Cd3SSeTe (No. 8) by revPBE (remark: doubtful: it includes the strain energy of another functional's geometry) => ΔH_f -0.6 eV per atom
1T-cobalt ditelluride by AM05 => ΔH_f -0.1 eV per atom; vs experiment: CoTe2 (Pnnm): formation enthalpy -19.5 kcal/mol (measured at 603-723 K, corrected to 298 K with estimated heat capacity change, emf cell)
ordered Ba0.5Sr0.5F2 (No. 123), 1/1 superlattice by PBE (remark: doubtful) => harmonic mean of the directional hole effective masses 3.231 mₑ
NaLiTaNbO6 (No. 146), 2/2 superlattice by LDA => density 6.051 g/cc, nearest-neighbor distance averaged over all atoms 1.963 angstrom, cell parameter a 5.275 angstrom, unit cell dimension c 27.32 angstrom, average distance between Nb and its 6 nearest neighbours 1.977 angstrom, average distance between Ta and its 6 nearest neighbours 1.980 angstrom
platinum diselenide, two-dimensional structure by PBE+D3(BJ) => electron affinity χ 4.3 eV
iron(II) bromide, two-dimensional structure, bilayer, 180° twist, Br on top of Br by LDA => DOS near E_F (about ±0.2 eV) 0.872 states/eV per atom, spin polarization near E_F -99.99 %, highest spin moment of any atom 3.479 μB, bilayer binding energy 0.097 J m⁻²
TaNb5C3N3 (No. 157), 1/1 superlattice by PBEsol => cell volume per atom 11 Å³ per atom
HfVO4 (No. 65), 1/1 superlattice by PBE (remark: doubtful) => DOS near E_F (about ±0.4 eV) 0.404 states/eV per atom, spin polarization near E_F 99.11 %